{"formula": "ZnO(101̄0) (wurtzite), fluorinated, 11.9 F per square nanometre", "case": "Cl atom (in Cl2HSi; bonded to Si; Cl-Si 2.03 Å) of reacted SiHCl3 (split into Cl2HSi (on O) and Cl (on Zn)), surface coverage 0.75 nm⁻²", "xc": "PBEsol ΔSCF on r2SCAN+rVV10 geometries", "remark": "not checked against measurements; the surface is metastable, as it has a lower form; other products may be lower", "core-level Cl 2p3/2 binding-energy shift (relative to Cl bonded to Si in gaseous SiHCl3) [eV]": -0.07}
{"formula": "hydroxylated monoclinic HfO2(-111), with 2.3 terminal OH and 2.3 bridging OH per nm²", "case": "Cl atom (in Cl4Ta; bonded to Ta, and to Hf of the surface; Cl-Ta 2.44 Å, Cl-surface Hf 2.81 Å) of the adsorbed product of the step O-H* + TaCl5 → O-TaCl4* + HCl, coverage 0.76 per nm²", "xc": "HSE06 ΔSCF on r2SCAN+rVV10 geometries", "remark": "not checked against measurements; the product may have lower forms", "core-level Cl 2p3/2 binding-energy shift (relative to Cl bonded to Ta in gaseous TaCl5, a mean over 5 such atoms) [eV]": -2.23}